DFT results

a Pca2_1 ZrO₂ (101) slab in vacuum (8 cation layers) (polar direction c, surface excess of 1 O per 37 Å² on each side, as peroxo species) was studied in r2SCAN+rVV10 (remark: not checked against measurements; it may have no barrier to the lower form; only metastable), where its cation interlayer relaxation Δd_7,8 vs. bulk (counted from the P+ surface) equals -11.5 %.
a Pca2_1 Hf₀.₅Zr₀.₅O₂ (101) slab in vacuum (8 cation layers) (3 H₂O adsorbed for every 37 Å² of each face, alternately stacked Hf and Zr planes, polar direction parallel to c) was studied in r2SCAN+rVV10 (remark: not checked against measurements; it may have no barrier to the lower form; only metastable), where its cation interlayer relaxation Δd_7,8 vs. bulk (counted from the P+ surface) equals 2.7 %.